Task: estimate the LDA result for Cl on the Br site (4-fold site) in Na$_{2}$FeBr$_{4}$ [Cmmm] (1 in 16).
Answer: calculated ε(lowest unoccupied) − ε(highest occupied) 0.000 eV

Q: What does HSE12 give for a neutral vacancy on the O sublattice in a sheet of ScOBr (24-atom cell)?
A: The calculated ε(lowest unoccupied) − ε(highest occupied) is 2.488 eV.

Q: What does r²SCAN give for neutral Se on the Te site (site 2 of 4) in Hg$_{6}$ZnSe$_{3}$Te$_{4}$ [Cm] (42-atom cell)?
A: The calculated ε(lowest unoccupied) − ε(highest occupied) is 0.000 eV.

Q: What does LDA give for a neutral vacancy on the Mo sublattice in VMoF$_{6}$ [R$\bar{3}$] (32-atom cell) (remark: doubtful: the moment doesn't fit the electron count, so bands are partly filled on this k-mesh)?
A: The calculated ε(lowest unoccupied) − ε(highest occupied) is 0.000 eV.

Q: What does HSE06 give for S substituting for P in In3AlP2Sb2 [Amm2] (25% S)?
A: The calculated ε(lowest unoccupied) − ε(highest occupied) is 0.000 eV.

Q: What does HSE06 give for Pb on the In site (site 2 of 2) in In$_{3}$AlN$_{4}$ [Pmm2] (1 in 12)?
A: The calculated ε(lowest unoccupied) − ε(highest occupied) is 0.000 eV.

Task: estimate the PBEsol+D3(BJ) result for Ge on the Al site in InAlO$_{2}$ [R$\bar{3}$m] (1 in 7).
Answer: calculated ε(lowest unoccupied) − ε(highest occupied) 0.000 eV

Task: estimate the HSE06 result for a neutral interstitial F atom in Ba$_{2}$CuWO$_{6}$ [I4/mmm] (30-atom cell).
Answer: calculated ε(lowest unoccupied) − ε(highest occupied) 0.000 eV, net magnetic moment of the simulation cell (spin only) 2 Bohr magnetons and highest spin magnetic moment among all atomic sites 0.593 Bohr magnetons

Q: What does LDA give for Sn on the P site in Be$_{2}$GeSiP$_{4}$ [I$\bar{4}$] (1 in 16)?
A: The calculated ε(lowest unoccupied) − ε(highest occupied) is 0.000 eV.

Task: estimate the HSE06+D3(BJ) result for Ta on the Mo site (next to 3 S and 3 Se) in WMo$_{2}$S$_{3}$Se$_{3}$ [P3m1] (1 in 8).
Answer: calculated ε(lowest unoccupied) − ε(highest occupied) 0.000 eV

Task: estimate the MS0 result for Pb on the Bi site in trirutile MgBi$_{2}$O$_{6}$ (12.5% Pb).
Answer: calculated ε(lowest unoccupied) − ε(highest occupied) 0.000 eV

Q: What does HSE06 give for a neutral vacancy on the F sublattice in BaCoF$_{6}$ [R$\bar{3}$m] (32-atom cell)?
A: The calculated ε(lowest unoccupied) − ε(highest occupied) is 1.281 eV, the net magnetic moment of the simulation cell (spin only) is 19 Bohr magnetons and the highest spin magnetic moment among all atomic sites is 3.605 Bohr magnetons.

Q: What does M11 give for Mn on the Cr site in CrN [I4/mmm] (1 in 16) (remark: doubtful: the k-mesh, or the interpolation on it, may be too coarse)?
A: The calculated ε(lowest unoccupied) − ε(highest occupied) is 0.000 eV.

Q: What does HSE06 give for a neutral vacancy on the Se sublattice in a sheet of ZrTiSe$_{2}$Te$_{2}$ (36-atom cell)?
A: The calculated ε(lowest unoccupied) − ε(highest occupied) is 0.000 eV.

Task: estimate the PBEsol result for a neutral La vacancy in La2WO6 [P21/c] (36-atom cell).
Answer: calculated ε(lowest unoccupied) − ε(highest occupied) 0.438 eV

Q: What does TPSSh give for neutral W on the Se site in W$_{3}$MoS$_{6}$Se$_{2}$ [P$\bar{6}$m2] (36-atom cell) (remark: doubtful: the run may have ended in a false, metastable or unconverged electronic or spin state)?
A: The calculated ε(lowest unoccupied) − ε(highest occupied) is 0.000 eV, the net magnetic moment of the simulation cell (spin only) is 0.500 Bohr magnetons and the highest spin magnetic moment among all atomic sites is 0.171 Bohr magnetons.

Task: estimate the HSE06 result for Ir on the Ti site in tetragonal SrTiO$_{3}$ [I4/mcm] (1 in 8).
Answer: calculated ε(lowest unoccupied) − ε(highest occupied) 1.198 eV, net magnetic moment of the simulation cell (spin only) 1 Bohr magnetons and highest spin magnetic moment among all atomic sites 0.546 Bohr magnetons

Task: estimate the TM result for a neutral Al self-interstitial in Ga$_{6}$Al$_{2}$NP$_{7}$ [Cm] (48-atom cell).
Answer: calculated ε(lowest unoccupied) − ε(highest occupied) 0.000 eV

Task: estimate the rev-vdW-DF2 result for As on the Te site (site 5 of 5) in Bi$_{2}$Sb$_{2}$STe$_{5}$ [Cm] (1 in 15).
Answer: calculated ε(lowest unoccupied) − ε(highest occupied) 0.000 eV

Task: estimate the HSE06+D3(BJ) result for Cl on the Te site (site 2 of 2) in In$_{4}$Te$_{2}$SeS [R3m] (1 in 8).
Answer: calculated ε(lowest unoccupied) − ε(highest occupied) 0.000 eV

Q: What does PBEsol give for a neutral In self-interstitial in In$_{7}$AlAs$_{8}$ [R3m] (48-atom cell)?
A: The calculated ε(lowest unoccupied) − ε(highest occupied) is 0.000 eV.

Task: estimate the HSE06 result for CdSn$_{3}$Se$_{4}$ [R$\bar{3}$m].
Answer: calculated ε(lowest unoccupied) − ε(highest occupied) 0.156 eV

Q: What does PBE0 give for ReGe$_{11}$N$_{12}$O$_{6}$ [P1]?
A: The calculated ε(lowest unoccupied) − ε(highest occupied) is 2.494 eV and the highest spin magnetic moment among all atomic sites is 0.456 Bohr magnetons.

Q: What does PBEsol give for Hg$_{3}$ZnSTe$_{3}$ [R3m]?
A: The calculated ε(lowest unoccupied) − ε(highest occupied) is 0.036 eV.